Within r²SCAN ΔSCF on r²SCAN+rVV10 geometries, a surface Al atom (bonded to 4 O, and to N of the adsorbate; 1.2 Å below the adsorbate-free surface's top heavy atom) beside intact adsorbed pyridine on bare amorphous Al2O3 (coverage 0.90 per nm²) (remark: one small patch, and a learned potential made the glass; a bond of the surface opens) is found to have an Al 2p3/2 core-level shift with respect to the substrate line of 0.37 eV, an Al 2p3/2 initial-state shift vs. the substrate line of 0.37 eV and a core-hole screening contribution to the Al 2p3/2 BE shift relative to the substrate signal of 0.00 eV.
An Al atom (in C4H10AlO; bonded to O and C, and to 2 O of the surface) of reacted AlMe2(OiPr) (split into C4H10AlO (on Hf and O) and CH3 (on Hf)) on pristine monoclinic HfO₂(001) (adsorption density 0.95 nm⁻²) was studied in r²SCAN ΔSCF on r²SCAN+rVV10 geometries (remark: not checked against measurements; the surface is metastable, as it has a lower form; other products may be lower), where its Al 2p3/2 core-level shift relative to Al bonded to O and 2 C in gas-phase AlMe2(OiPr) equals -0.23 eV, its initial-state part of the Al 2p3/2 shift (relative to Al bonded to O and 2 C in gaseous AlMe2(OiPr)) equals 1.01 eV and its core-hole screening contribution to the Al 2p3/2 shift relative to Al bonded to O and 2 C in gaseous dimethylaluminium isopropoxide equals -1.24 eV.
Within r²SCAN ΔSCF on r²SCAN+rVV10 geometries, an Al atom (in C2H8AlN2; bonded to N and C, and to 2 N of the surface) of the adsorbed product of the step N-AlEt2* + N2H4 → N-AlEt(NHNH2)* + C2H6 (earlier: AlEt3 monomer binds at N-H and loses Et as C2H6) on (10-10) surface of AlN with one NH₂ group bound to each outermost aluminum atom and one hydrogen atom to each outermost nitrogen atom (adsorption density 1.08 nm⁻²) (remark: its lab check passed, but had no case like this; the product may have lower forms) is found to have an Al 2p3/2 core-level shift with respect to the substrate line of -0.23 eV, an Al 2p3/2 initial-state shift vs. the substrate line of -0.55 eV and a core-hole screening contribution to the Al 2p3/2 BE shift relative to the substrate signal of 0.32 eV.
An Al atom (in AlCl2; bonded to 2 Cl, and to 3 Ta of the surface) of the adsorbed product of the step AlCl3 → AlCl2* + Cl* on bare Ta(110) (coverage 0.81 per nm²) was studied in r²SCAN ΔSCF on r²SCAN+rVV10 geometries (remark: not checked against measurements; the product may have lower forms), where its shift in Al 2p3/2 core ionisation energy (binding energy plus adsorbate-free surface work function) relative to aluminum attached to 3 Cl in AlCl₃ gas equals -4.39 eV, its aluminum 2p3/2 chemical shift (initial-state part, relative to aluminum bonded to 3 Cl in AlCl₃ vapour, after adding the work function of the surface without adsorbates) equals -1.00 eV and its final-state (FS) term of the Al 2p3/2 CLS (ref. Al bound to 3 Cl in AlCl₃ gas, adsorbate-free surface WF added) equals -3.39 eV.
Within PBEsol ΔSCF on r²SCAN+rVV10 geometries, an Al atom (in C2H6Al; bonded to 2 C, and to 4 W of the surface) of the adsorbed product of the step AlHMe2 → AlMe2* + H* on bare W(110) (coverage 0.88 per nm²) (remark: not checked against measurements; the product may have lower forms) is found to have a core-level Al 2p3/2 binding-energy shift (relative to Al bonded to H and 2 C in gaseous AlHMe2, after adding the adsorbate-free surface's work function) of -2.56 eV.
An Al atom (bonded to H and 2 C, and to 2 Ru of the surface) of intact adsorbed AlHMe2 on Ru(0001) surface with a monolayer of hydrogen adsorbed at fcc hollow sites (adsorption density 0.99 nm⁻²) was studied in r²SCAN ΔSCF on r²SCAN+rVV10 geometries (remark: not checked against measurements; a bond of the surface opens), where its core-level Al 2p3/2 binding-energy shift (relative to Al bonded to H and 2 C in gaseous AlHMe2, after adding the adsorbate-free surface's work function) equals -2.33 eV, its initial-state part of the Al 2p3/2 shift (relative to Al bonded to H and 2 C in gaseous AlHMe2, after adding the adsorbate-free surface's work function) equals 0.60 eV and its final-state (screening) part of the Al 2p3/2 shift (relative to Al bonded to H and 2 C in gaseous AlHMe2, after adding the adsorbate-free surface's work function) equals -2.93 eV.